Simulation summary

At the HISS level, SnSb2Te4 [R-3m, #166] ((0001) in-plane biaxial strain of -1.2%) shows a calculated smallest direct gap of 0.644 eV.

As measured, Bi2S3 (Pnma) has a smallest direct gap of 1.7 eV (electrodeposited film). At the HSE06+D3(BJ) level, orthorhombic bismuth sulphide (-2.4% strain along the [001] axis, no transverse cell relaxation) shows a calculated smallest direct gap of 1.801 eV, a strain energy of 3.466 meV per atom and a stress along the uniaxial loading direction (positive for tension) of -2.024 GPa.